1. PdIn (Pm-3m): hybrid DFT (HSE06) electronic DOS in a window of about ±0.2 eV centered on the Fermi energy 0.264 states/eV per atom, Fermi-surface average of vF 13.00 10⁵ m/s
2. orthorhombic Sb₃Ga₂PAs₄ (Imm2, No. 44): r2SCAN+SOC electronic DOS in a window of about ±0.2 eV centered on the Fermi energy 0.284 states/eV per atom
3. FeCd2Ag (P4/mmm), +1% biaxial strain in the (001) plane: DFT (r2SCAN) electronic DOS in a window of about ±0.2 eV centered on the Fermi energy 0.490 states/eV per atom, Fermi-surface average of vF 6.046 10⁵ m/s, spin polarization near the Fermi level -42.52 %, maximum local spin moment 3.040 μ_B, strain energy per atom 0.792 meV atom⁻¹, average in-plane stress (σxx + σyy)/2 (tensile > 0) 0.414 GPa
4. orthorhombic Sc₂NiP (Amm2, No. 38): DFT (r2SCAN) electronic DOS in a window of about ±0.2 eV centered on the Fermi energy 0.576 states/eV per atom, Fermi-surface average of vF 2.783 10⁵ m/s
5. monoclinic PtTe₅ (P2/m, No. 10), +3.38% shear deformation between [010] and [100]: rMS-RPBEl electronic DOS in a window of about ±0.2 eV centered on the Fermi energy 0.269 states/eV per atom, strain energy per atom 3.459 meV atom⁻¹, tangential stress 1.153 GPa
6. Pt7Ni2 (P-31m): PBEsol+SOC electronic DOS in a window of about ±0.2 eV centered on the Fermi energy 1.657 states/eV per atom, maximum local spin moment 0.765 μ_B, maximum absolute site-resolved orbital moment m_orb 0.076 μ_B
7. AuInAg2 (P4/mmm), on the lattice of AuInSn2: N12 electronic DOS in a window of about ±0.2 eV centered on the Fermi energy 0.369 states/eV per atom
8. Ta2ZrMoP4 (Pmm2): rev-vdW-DF2 electronic DOS in a window of about ±0.2 eV centered on the Fermi energy 0.276 states/eV per atom
9. hexagonal Hf₃W₃Ge₂Si (P6̄2m, No. 189), cell parameters taken from Ti₃W₃Ge₂Si: DFT (r2SCAN) electronic DOS in a window of about ±0.2 eV centered on the Fermi energy 0.786 states/eV per atom
10. orthorhombic TiTaMo₂ (Pmmm, No. 47): hybrid DFT (HSE06) electronic DOS in a window of about ±0.2 eV centered on the Fermi energy 0.942 states/eV per atom, Fermi-surface average of vF 5.408 10⁵ m/s, G_Hill 57.62 GPa, E_VRH 158.7 GPa, νH 0.377, polycrystalline longitudinal elastic wave velocity vl 5.196 km s⁻¹
11. tetragonal CuSiP₂ (I4̄2d, No. 122): DFT-LDA electronic DOS in a window of about ±0.2 eV centered on the Fermi energy 0.521 states/eV per atom
12. tetragonal LaNi₂As₂ (I4/mmm, No. 139), biaxial ε∥ = +0.75%, (001) plane: r2SCAN-L electronic DOS in a window of about ±0.2 eV centered on the Fermi energy 0.500 states/eV per atom
13. beta-MoB (Cmcm), +3.6% biaxial strain in the (100) plane: vdW-DF3-opt2 electronic DOS in a window of about ±0.2 eV centered on the Fermi energy 0.491 states/eV per atom, Fermi-surface average of vF 5.531 10⁵ m/s, strain energy per atom 46.47 meV atom⁻¹, average in-plane stress (σxx + σyy)/2 (tensile > 0) 19.32 GPa
14. tetragonal YNb₂Al₄ (I4/mmm, No. 139): mBEEF electronic DOS in a window of about ±0.2 eV centered on the Fermi energy 0.459 states/eV per atom
15. BaCuZn2 (R-3m): DFT (PBEsol) electronic DOS in a window of about ±0.2 eV centered on the Fermi energy 0.666 states/eV per atom, Fermi-surface average of vF 5.053 10⁵ m/s, G_Hill 16.32 GPa, E_VRH 43.96 GPa, elastic tensor component C11 104.9 GPa, elastic tensor component C12 38.76 GPa
16. Ti2Ag (I4/mmm): GAM electronic DOS in a window of about ±0.2 eV centered on the Fermi energy 0.771 states/eV per atom, Fermi-surface average of vF 2.993 10⁵ m/s
17. Sc2AlHg (Fm-3m), on the lattice of Sc2AlIn: WC electronic DOS in a window of about ±0.2 eV centered on the Fermi energy 0.872 states/eV per atom, Fermi-surface average of vF 2.707 10⁵ m/s
18. tetragonal Zr₂TiAu (P4/mmm, No. 123), +1.6% (100) biaxial strain, out-of-plane dimension fixed: optB86b-vdW electronic DOS in a window of about ±0.2 eV centered on the Fermi energy 0.923 states/eV per atom, Fermi-surface average of vF 2.631 10⁵ m/s
19. hexagonal Ti₄Zn₃ (P6/mmm, No. 191): r2SCAN+D3(BJ) electronic DOS in a window of about ±0.2 eV centered on the Fermi energy 1.139 states/eV per atom
20. hexagonal PbSn (P6̄m2, No. 187): HLE17 electronic DOS in a window of about ±0.2 eV centered on the Fermi energy 0.146 states/eV per atom
21. ScZrAu6 (P4/mmm), on the lattice of ScZrRh6: DFT (r2SCAN) electronic DOS in a window of about ±0.2 eV centered on the Fermi energy 0.796 states/eV per atom
22. orthorhombic TaVN₂ (Pmma, No. 51): hybrid DFT (HSE06) electronic DOS in a window of about ±0.2 eV centered on the Fermi energy 0.211 states/eV per atom
23. Hf2VSi2Ge (Cmmm), on the lattice of Ti2VSi2Ge: hybrid DFT (HSE06) electronic DOS in a window of about ±0.2 eV centered on the Fermi energy 0.378 states/eV per atom
24. tetragonal Li₃Te₂ (P4mm, No. 99): DFT (r2SCAN) electronic DOS in a window of about ±0.2 eV centered on the Fermi energy 0.405 states/eV per atom, direction-averaged ωp 3.731 eV, intraband plasma frequency ωp (E ∥ ab) 4.552 eV, Drude ħω_p (c-axis component) 0.567 eV, direction-averaged ρλ 21.14 10⁻¹⁶ Ω m², bulk resistivity × MFP, basal plane 14.23 10⁻¹⁶ Ω m²
25. Ag3TiRh4 (P4/mmm): DFT-LDA electronic DOS in a window of about ±0.2 eV centered on the Fermi energy 1.343 states/eV per atom
26. MoAl2 (P2/m), on the lattice of TiAl2: DFT-LDA electronic DOS in a window of about ±0.2 eV centered on the Fermi energy 0.758 states/eV per atom
27. monoclinic TiZrSi₂ (C2/m, No. 12): MS-B86bl electronic DOS in a window of about ±0.2 eV centered on the Fermi energy 0.510 states/eV per atom, Fermi-surface average of vF 4.526 10⁵ m/s
28. orthorhombic TaNbFe (Imma, No. 74): DFT (r2SCAN) electronic DOS in a window of about ±0.2 eV centered on the Fermi energy 0.929 states/eV per atom
29. tetragonal V₂WRh (P4/mmm, No. 123), cell parameters taken from Ti₂WRh: vdW-DF-cx electronic DOS in a window of about ±0.2 eV centered on the Fermi energy 1.180 states/eV per atom, Fermi-surface average of vF 2.224 10⁵ m/s
30. tetragonal V₂Ir₃Ga (P4/mmm, No. 123): r2SCAN+SOC electronic DOS in a window of about ±0.2 eV centered on the Fermi energy 0.798 states/eV per atom
31. cubic MgZrAuAg (F4̄3m, No. 216): DFT (PBEsol) electronic DOS in a window of about ±0.2 eV centered on the Fermi energy 0.447 states/eV per atom, Fermi-surface average of vF 5.037 10⁵ m/s, G_Hill 38.75 GPa, E_VRH 104.8 GPa, elastic tensor component C11 144.2 GPa, elastic tensor component C12 104.4 GPa
32. rhombohedral Ti₂NiAl₃ (R3̄m, No. 166): DFT-LDA electronic DOS in a window of about ±0.2 eV centered on the Fermi energy 1.084 states/eV per atom